First-principles data

[r²SCAN shifted to the HSE06 gap] Ba2TaN3 (C2/c): long-wavelength refractive index = 2.36, optical permittivity ε_opt = 5.59, real refractive index (589 nm) = 2.50, optical birefringence (λ → ∞) = 0.058, Δn at 589 nm = 0.063, constringence = 12